First-principles data

An O atom (bonded to 1 In, 1 Ga and 1 Zn; 3.06 Å from the defect) at an O vacancy holding one H (charge -1; as H on metal; the missing O was bonded to 2 Ga and 2 Zn; nearest metals Ga at 1.8 Å, Zn at 2.5 Å, Ga at 2.9 Å, In at 3.3 Å and Zn at 3.5 Å) in low-density amorphous InGaZnO$_4$ (5.24 g/cm³) was studied in r2SCAN (remark: such values missed their lab check; a learned potential made the glass; it may ionize in a larger cell; metals trap two of the electrons, and in HSE06 such forms are almost never as stable as charge +1; includes a lasting rearrangement of the glass), where its ¹⁷O QCC (C_Q) equals 4.92 MHz and its quadrupolar asymmetry equals 0.35. An O atom (bonded to 1 In and 3 Zn; 2.65 Å from the defect) at an O vacancy (charge 0; the missing O was bonded to 2 In and 2 Zn; nearest metals In at 1.4 Å, Zn at 2.1 Å, In at 2.7 Å, Zn at 3.2 Å and Zn at 3.3 Å) in amorphous indium zinc oxide with an atomic In:Zn ratio of 1:3 was studied in r2SCAN (remark: such values missed their lab check; a learned potential made the glass; includes a lasting rearrangement of the glass), where its ¹⁷O QCC (C_Q) equals 1.43 MHz and its quadrupolar asymmetry equals 0.23. An O atom (bonded to 2 Ga and 1 Zn; 3.39 Å from the defect) at interstitial H (charge -1; as H on metal; nearest metals Zn at 1.6 Å, Zn at 1.8 Å, Zn at 2.8 Å, Zn at 3.2 Å and Ga at 3.3 Å) in amorphous gallium zinc oxide with an atomic Ga:Zn ratio of 1:2 was studied in HSE06 on r2SCAN geometries (remark: such values missed their lab check; a learned potential made the glass; usually not the lowest form at this charge; includes a lasting rearrangement of the glass), where its ¹⁷O QCC (C_Q) equals 4.61 MHz.